First-principles data

- K2SiO3 in Cmcm: DFT (PBEsol) E_f -2.32 eV atom⁻¹; vs lab value: K2SiO3 (phase not stated): formation enthalpy = -372.5 kcal/mol (298 K, crystalline, from the elements)
- 1T-PtSe2: DFT (r2SCAN) (remark: doubtful: it includes the strain energy of another functional's geometry) E_f -0.42 eV atom⁻¹
- SnGeSc4Te8 in C222, no. 21: WC E_f -0.85 eV atom⁻¹
- TiO2 in Pnma: DFT (PBE) (remark: doubtful: it includes the strain energy of another functional's geometry) E_f -3.01 eV atom⁻¹; vs lab value: TiO2 (phase not stated): formation enthalpy = -944.7 kJ/mol (298 K)
- Ti3W3Al2C4 in P-3m1, no. 164: PET-OMat-S (machine-learned potential) E_f -0.39 eV atom⁻¹
- TaMoCN in P-6m2, no. 187: DFT (r2SCAN) E_f -0.42 eV atom⁻¹
- vacancy-ordered double perovskite Rb2SnBr6 in Fm-3m: MACE-MPA-0 (machine-learned potential) E_f -1.38 eV atom⁻¹
- In2Al3P4As in R3m, no. 160: PET-OMat-S+D3(BJ) (machine-learned potential) E_f -0.37 eV atom⁻¹
- Zr2HfPbSi2O12 in C2: DFT (PBE) E_f -2.58 eV atom⁻¹
- HfTiSi4 in F222: DFT (PBE) E_f -0.51 eV atom⁻¹
- BiSbSeTe2 in C2/m, no. 12: r2SCAN+D4 (remark: doubtful: it includes the strain energy of another functional's geometry) E_f -0.27 eV atom⁻¹
- L10 PdZn in P4/mmm: DFT (PBE) E_f -0.56 eV atom⁻¹
- TiMoC2 in R-3m: DFT (PBEsol) E_f -0.52 eV atom⁻¹
- CdZn3SeSTe2 in Cm, no. 8: PBE+D3(BJ) E_f -0.53 eV atom⁻¹
- Mg3Cd3Te5Se in Cm, no. 8: DFT (PBE) E_f -0.70 eV atom⁻¹
- KPd2O3 in R-3m, no. 166: DFT (PBE) E_f -0.77 eV atom⁻¹